Calculated properties

Compound & Case & Method & Remark & Intensity-weighted ⟨ν̃_harm⟩ [cm^-1] \\
\hline
α-cristobalite SiO2(101) surface with 4.9 single silanol groups per nm² & band of the O-H stretch of weakly hydrogen-bonded OH bonded to Si (3 modes per cell) at the reacting site before the step Mg-O-H* + HfCl4 → Mg-O-HfCl3* + HCl (earlier: MgCp2 binds at O-H and loses Cp as CpH, then H2O replaces the grafted group's Cp with OH, releasing CpH), 1.6 nm² supercell & DFT-PBEsol & such values missed their lab check in r2SCAN+rVV10; other bonds also changed, which the equation doesn't show & 3457 \\